SbAsSSe₂ (C2/m, #12) by rVV10 (remark: doubtful: the cell and its end members may not have kept one structure) => alloy formation enthalpy from the R-3m parent compounds Sb₂SSe₂ and As₂SSe₂ 12.60 meV/atom
K₂V₂Br₅Cl (Amm2, #38), in the Rb₂V₂Br₅Cl lattice by r²SCAN => net magnetic moment μ 0.60 μ_B/atom
In₂PdNi (P4/mmm, #123) by PBEsol (remark: without LO-TO splitting) => top zone-centre optical mode 194 cm⁻¹
NiCu₃In₂ (P-3m1, #164), under biaxial strain of -1.2% in the (10-10) plane by HSE06 => density of states within about 0.2 eV of the Fermi energy 0.257 states/eV per atom, strain-induced change in total energy 2.999 meV/atom, average in-plane normal stress (+ tensile, − compressive) -2.201 GPa